{"formula": "indium gallium aluminum nitride (In3GaAl3N7)", "sg": "Cm", "case": "substitutional yttrium impurity at the indium site (Y_In) (site 1 of 3), 1-in-6 replacement", "xc": "DFT-r2SCAN", "lattice parameter a [Å]": 14.54, "length of lattice vector b [Å]": 3.280, "unit-cell parameter c [Å]": 8.032, "mean distance between the dopant and its 4 nearest neighbours [Å]": 2.213, "relative change in mean atomic volume [%]": 1.123}